Formula & System & Method & Remark & Result \\
\hline
a free-standing (110) film of 6 cation layers cut from tetragonal (P42/nmc) ZrO2 & indexed on a 3.6 × 3.6 × 5.2 Å cell, with 2 H2O taken up on each face per 26 Å² cell & r2SCAN on r2SCAN+rVV10 geometries & not checked against measurements; sensitive to the arrangement of H & absolute vacuum-level difference between the two surfaces 0.01 eV \\
free-standing (100) slab of monoclinic (P21/c) Hf$_{0.5}$Zr$_{0.5}$O$_{2}$ with 6 cation layers & 1 HCl adsorbed on each side of the slab per 27 Å² cell, alternating Hf and Zr cation planes & r2SCAN on r2SCAN+rVV10 geometries & not checked against measurements; sensitive to the arrangement of H & absolute vacuum-level difference between the two surfaces 0.04 eV \\
t-HfO$_{2}$ (112) slab in vacuum (P42/nmc, 8 cation layers) & top and bottom surfaces each with 1 H$_{2}$O added per 36 Å², Miller indices of the 3.6 × 3.6 × 5.2 Å cell & LDA on r2SCAN+rVV10 geometries & not checked against measurements; it may have no barrier to the lower form; sensitive to the arrangement of H; only metastable & absolute vacuum-level difference between the two surfaces 0.19 eV \\
a free-standing (100) film of 8 cation layers cut from anatase (I41/amd) TiO2 & 2×1 cell, with 2 NH3 taken up on each face per 72 Å² cell & r2SCAN+rVV10 & not checked against measurements; sensitive to the arrangement of H & absolute vacuum-level difference between the two surfaces 0.00 eV; ionisation energy minus that of the adsorbate-free film (taken from the bulk valence band edge, mean of both sides) -1.26 eV \\
freestanding (001)-oriented film of θ-phase Al$_{2}$O$_{3}$ (C2/m, 6 cation layers thick) & hkl for a 11.8 × 2.9 × 5.6 Å cell, 2×1 in-plane cell, +2 HF per face per 34 Å² & r2SCAN on r2SCAN+rVV10 geometries & not checked against measurements; sensitive to the arrangement of H & absolute vacuum-level difference between the two surfaces 0.00 eV \\